Simulation summary

We ran ωB97X-D3(BJ) on gaseous WOBr4⁺ (doublet, rearranged, cation of: tetrabromooxotungsten) and found that its lowest Hirshfeld spin population among the bromine atoms is 0.00 and its most positive spin population of an individual bromine atom from Hirshfeld analysis is 0.49.